Calculated properties

## RhGeO₄ (space group Cmmm, no. 65), uniaxial strain ∥ [010]: -1%
MACE-MPA-0 (machine-learned potential) results
energy relative to the unstrained cell: 1.126 meV/atom
uniaxial stress, positive in tension: -3.501 GPa